First-principles data

NiAl in Pmmn by r2SCAN-L (remark: doubtful: it includes the strain energy of another functional's geometry) -> energy relative to the CsCl type structure 60.51 meV/atom
MnCo in P4/mmm by r2SCAN+SOC (remark: not the ground state; doubtful: it includes the strain energy of another functional's geometry) -> energy relative to the CsCl type structure 432.3 meV/atom
TiBi in P63/mmc, relaxed from P63/mmc by LAK (remark: doubtful: it includes the strain energy of another functional's geometry) -> energy relative to the CsCl type structure -187.9 meV/atom